DFT results

crystal	symmetry	system	method	result
Ti3Se2S4	C2/m	at 2 GPa	BEEF-vdW	N(E) within ~0.2 eV of EF 0.203 states/eV per atom
TiAlSb	P4/nmm	-	r²SCAN+SOC	N(E) within ~0.2 eV of EF 0.737 states/eV per atom
V6AlGe	Pm-3	-	hybrid DFT (HSE06)	N(E) within ~0.2 eV of EF 0.714 states/eV per atom; electron spin polarization in an energy window around EF -49.47 %; largest single-site spin moment (m_max) 0.342 Bohr magnetons
Nb2Ta2CN2	Imm2	-	DFT-PBEsol	N(E) within ~0.2 eV of EF 0.442 states/eV per atom; Voigt–Reuss–Hill shear modulus 161.5 GPa; Young's modulus (Voigt–Reuss–Hill average) 410.7 GPa; Poisson's ratio νH in the Hill approximation 0.271; vL (polycrystal) 6.617 km/s; polycrystalline transverse sound velocity 3.706 km/s
LiAgPtSn	F-43m	keeping the LiMgPtSn lattice	DFT (r2SCAN)	N(E) within ~0.2 eV of EF 0.302 states/eV per atom; avg. Fermi velocity vF 10.85 10⁵ m/s
Ti2Bi	I4/mmm	-	r²SCAN+rVV10	N(E) within ~0.2 eV of EF 1.045 states/eV per atom
Zr2CuAs4	P-4m2	-	LDA (VWN)	N(E) within ~0.2 eV of EF 0.257 states/eV per atom
VNiSi	Imma	-	HISS	N(E) within ~0.2 eV of EF 0.450 states/eV per atom